Computed values

Crystal & Space group & Functional & Interband absorption onset energy [eV] & Solar energy absorption of an opaque layer [%] & Visible transmittance T$_{vis}$ at a film thickness of 10 nm [%] & Bandwidth of hyperbolic dispersion [eV] & Average interband ε₂ between 800 and 2500 nm \\
\hline
Na2HfSnTe4 & P2/m & r²SCAN+rVV10 & 0.97 & 63 & 54 & 0.00 & 4.4 \\
Ca3Mg4Ge4 & Immm & r2SCAN meta-GGA & 0.45 & 52 & 15 & 0.01 & 2.6 \\